Calculated properties

We ran r2SCAN+rVV10 on R-3m Bi(0001) on Fm-3m Rh(111) and found that its W_sep is 1.80 J/m², its shortest nearest-neighbor distance across the interface is 2.76 Å and its contact potential across the interface is -0.919 eV. When IrTl on amorphous Al2O3 is calculated with r2SCAN (remark: a learned potential made the glass; this method failed a lab check: effective work function on HfO₂), the effective work function (EWF) is 4.04 eV. When hexagonal Co₃Ni (P6₃/mmc) is calculated with r2SCAN, the calculated bandgap energy is 0.00 eV. We ran r2SCAN+rVV10 with HSE06 band edges on body-centered cubic Nb(110) on top of monoclinic Ta₂O₅(100) (remark: this method failed a lab check: a barrier's change between two metals on one substrate) and found that its electron injection barrier is 0.829 eV and its hole injection barrier is 3.86 eV. When face-centered cubic Au(111) on monoclinic Lu₂WO₆(100) is calculated with r2SCAN+rVV10, the shortest nearest-neighbor distance across the interface is 2.31 Å and the interface dipole Δ is 0.525 eV. When a NaCl-type LiI(100)/tetragonal SnO₂(100) junction, fit 3 is calculated with r2SCAN+rVV10 with HSE06 band edges, the valence band lineup (LiI measured from SnO₂) is 2.45 eV and the conduction band lineup (LiI measured from SnO₂) is 4.56 eV. When a (103) slab of tetragonal YCu₂Si₂ (I4/mmm) is calculated with r2SCAN, the work function Φ is 4.18 eV. We ran r2SCAN on cubic Ti₆Ga₂H (Fm3̄m) and found that its net spin moment is 0.00 Bohr magnetons per atom. When the junction between β-(AlₓGa₁₋ₓ)₂O₃ (x = 0.125) and β-(AlₓGa₁₋ₓ)₂O₃ (x = 0.75) (substrate: β-Al₀.₅Ga₁.₅O₃(001)) is calculated with a dielectric-dependent hybrid + spin-orbit coupling (remark: this method failed a lab check: barrier for holes), the valence band lineup (β-Al₀.₂₅Ga₁.₇₅O₃ measured from β-Al₁.₅Ga₀.₅O₃) is 0.274 eV. When trigonal Mg₃Sb₂(101̄1) on stannite-type Cu₂CdGeTe₄(001) is calculated with r2SCAN+rVV10, the W_sep is 0.593 J/m², the shortest nearest-neighbor distance across the interface is 2.56 Å and the interface dipole Δ is -0.589 eV. When tetragonal CuGaSe₂(110) on tetragonal CuInS₂(110) is calculated with r2SCAN+rVV10, the W_sep is 1.24 J/m², the shortest nearest-neighbor distance across the interface is 2.25 Å and the interface dipole Δ is 0.00473 eV. When the Al₃Sc(111)/Al-terminated Ti₂AlN(0001) interface is calculated with r2SCAN+rVV10, the W_sep is 2.38 J/m², the work of adhesion (capped at twice the metal surface energy) is 2.38 J/m², the contact angle is 54.3 deg and the separation between the metal and substrate slabs is 2.38 Å. When t-HfO₂(001) on cubic CaS(100) is calculated with r2SCAN+rVV10, the W_sep is 0.575 J/m², the shortest nearest-neighbor distance across the interface is 2.52 Å and the interface dipole Δ is 0.597 eV. We ran r2SCAN+rVV10 on Fm-3m Al(111) on P-1 HfZrO4(101) [baddeleyite (-101)] (remark: this method failed a lab check: work of separation) and found that its W_sep is 1.12 J/m². We ran r2SCAN+rVV10 on P213 CoSi(111) on R3m MoS2(0001) (remark: this method failed a lab check: work of separation) and found that its W_sep is 1.51 J/m². We ran HSE06 + spin-orbit coupling on Zn0.1875Cd0.125Mg0.6875S0.75Se0.25/In0.0625Al0.4375Ga0.5As on Ge(110) (remark: this method failed a lab check: barrier for electrons) and found that its conduction band lineup (In₀.₀₆₂₅Al₀.₄₃₇₅Ga₀.₅As measured from Zn₀.₁₈₇₅Cd₀.₁₂₅Mg₀.₆₈₇₅S₀.₇₅Se₀.₂₅) is 0.129 eV.